When an O atom (neighbours Zn at 1.91 Å (which has 4 O), Zn at 1.95 Å (4 O), Zn at 2.08 Å (5 O), In at 2.15 Å (5 O); 4.81 Å from the defect) at interstitial H (charge 0; as H on metal; nearest metals Zn at 1.7 Å, Zn at 1.7 Å, Zn at 2.6 Å, Zn at 3.3 Å and Ga at 3.4 Å) in amorphous In-Ga-Zn oxide (In:Ga:Zn = 1:3:6) is calculated with LAK on r2SCAN geometries (remark: a learned potential made the glass; the structure isn't a minimum in HSE06; this form is never the stable one in HSE06), the atomic s spin population ρs in the PAW sphere is 0.003 electrons and the p contribution to the atom's net spin in its projector augmented-wave (PAW) sphere is 0.091 electrons.
We ran HSEsol on Zn on Ge's site in rutile GeO2 [P42/mnm] (in its lowest form at each charge) (remark: the supercell may bias an open shell's anisotropy; not checked against measurements) and found that its strain derivative of the formation energy in charge state 0 under tensile biaxial strain in the (001) plane is -160 meV/% and its formation energy change per unit tensile strain under [100] uniaxial stress, defect charge 0 is -42 meV/%.
We ran transition-state theory on HSE06-D3(BJ)//r2SCAN+rVV10 on the reaction Mo(CO)6 → MoC6O6(NH2)* (in which the surface's Si-N bond parts, with what it took from the surface in brackets) at a full inhibitor layer of 2,2,6,6-tetramethyl-3,5-heptanedione (enol) (bound by Hthd + NH2* → C11H19O2* + NH3; 1.7 per nm²) on amorphous Si3N4 with 4.3×10¹⁴ cm⁻² NH2 and 4.3×10¹⁴ cm⁻² NH (supercell area 1.16 nm², p_gas = 10 Pa) (remark: not checked against measurements; from a constrained structure, not a true saddle; its edge-sharing tetrahedra may be unusually reactive; one patch of a glass that a learned potential made; the final products' energy is unknown; the slab has a lower form; with estimated vibrations) and found that its log10(r_net / s⁻¹) per site at 150 °C, competing reactions neglected is -51.4, its log10(r_net / s⁻¹) per site at 250 °C, competing reactions neglected is -41.7 and its log10(r_net / s⁻¹) per site at 350 °C, competing reactions neglected is -35.0.
We ran scalar-relativistic r2SCAN on a single gas-phase pair of neutral Mg and Ca atoms (for the lowest-energy unrestricted determinant found) and found that its total spin squared ⟨S²⟩ at an interatomic distance of 0.125 Å is 2.00, its total spin squared ⟨S²⟩ at an interatomic distance of 0.15 Å is 2.00, its total spin squared ⟨S²⟩ at an interatomic distance of 0.2 Å is 0.32, its total spin squared ⟨S²⟩ at an interatomic distance of 0.25 Å is 0.00, its total spin squared ⟨S²⟩ at an interatomic distance of 0.3 Å is 0.00 and its total spin squared ⟨S²⟩ at an interatomic distance of 0.35 Å is 0.00.